Simulation summary

With r2SCAN meta-GGA, we obtain for the C-H pair (C_{O}–H_{i}) in monoclinic ZrO2 (charge +1, at a 3-fold site of O, C1 symmetry, atom: the defect's H, with 1 C and 1 Zr as neighbours) a C–H–Zr bond angle of 103 degrees.